First-principles data

Within rev-vdW-DF2, GeSiCSn [P3m1] is found to have a density of states within about 0.2 eV of the Fermi level of 0.180 states/eV per atom. Within DFT-PBE, NbW5 [Cmmm] (at 3 GPa) is found to have a density of states within about 0.2 eV of the Fermi level of 0.422 states/eV per atom. Within DFT-PBE, SnPb₃C₂Ge₂ [P3m1] is found to have a density of states within about 0.2 eV of the Fermi level of 0.241 states/eV per atom. zirconium(IV) carbide (ZrC) [P6₃/mmc] was studied in DFT-r2SCAN, where its density of states within about 0.2 eV of the Fermi level equals 0.080 states/eV per atom. Within WC, TaNbC₂ [P4/mmm] is found to have a density of states within about 0.2 eV of the Fermi level of 0.332 states/eV per atom and a mean Fermi velocity of 8.652 10⁵ m/s. Within DFT-PBE, HfNb₂O₆ [C222] is found to have a density of states within about 0.2 eV of the Fermi level of 0.606 states/eV per atom. In experiments on W (Im-3m), the shear modulus is 150 GPa (approximate), the Young's modulus is 411 GPa (fiber), the C11 is 501 GPa (cubic, single crystal, 293 K) and the C12 is 198 GPa (bcc, single crystal, 298 K). wolfram (W) was studied in DFT-r2SCAN, where its density of states within about 0.2 eV of the Fermi level equals 0.388 states/eV per atom, its mean Fermi velocity equals 8.752 10⁵ m/s, its shear modulus (Hill average) equals 159.7 GPa, its Young's modulus (Hill average) equals 412.9 GPa, its elastic constant C11 equals 571.4 GPa and its elastic constant C12 equals 211.3 GPa. Cd3In [Immm] (+1.6% uniaxial strain along [100]) was studied in DFT-PBEsol, where its density of states within about 0.2 eV of the Fermi level equals 0.334 states/eV per atom and its uniaxial stress, positive in tension equals 1.389 GPa. CuScAsCl [R3m] was studied in PBE+D3(BJ) (remark: doubtful), where its density of states within about 0.2 eV of the Fermi level equals 0.666 states/eV per atom. Within PW91, Co7GeSi [P3m1] (at 9 GPa) is found to have a density of states within about 0.2 eV of the Fermi level of 1.059 states/eV per atom, a spin polarisation near the Fermi level of -57.53 % and a largest spin moment on one atom of 1.532 μB. TaPbSe₂ [P-6m2] (at 2 GPa) was studied in DFT-PBE, where its density of states within about 0.2 eV of the Fermi level equals 0.424 states/eV per atom and its mean Fermi velocity equals 4.941 10⁵ m/s. Ge2Sn3 [R-3m] was studied in LAK, where its density of states within about 0.2 eV of the Fermi level equals 0.116 states/eV per atom. Mo5Ni [P-6m2] was studied in DFT-PBEsol, where its density of states within about 0.2 eV of the Fermi level equals 1.105 states/eV per atom. Within DFT-PBE, NiHI [P6₃/mmc] (uniaxial ε_[0001] = +1.5%, ε_⊥ = 0) (remark: doubtful) is found to have a density of states within about 0.2 eV of the Fermi level of 0.489 states/eV per atom. GaSnB₂ [R-3m] (at 7.5 GPa) was studied in LDA+SOC, where its density of states within about 0.2 eV of the Fermi level equals 0.351 states/eV per atom and its mean Fermi velocity equals 12.05 10⁵ m/s. SbNbP₂Cl₂ [P-6m2] was studied in DFT (LDA), where its density of states within about 0.2 eV of the Fermi level equals 0.460 states/eV per atom.